DFT results

According to MACE-MPA-0 (machine-learned potential), TiNi5Cu10 (Cmmm) has a frequency of the lowest Γ-point optical mode (negative values denote imaginary frequencies) of 102.7 1/cm.